First-principles data

Task: estimate the SCAN result for a neutral germanium vacancy defect (VGe) (site 1 of 2) in Ge3N4 [P31c, #159] (supercell size: 28 atoms, chemical potential limit: Ge-rich) (remark: doubtful: it includes the strain energy of another functional's geometry).
Answer: E_f 9.1 eV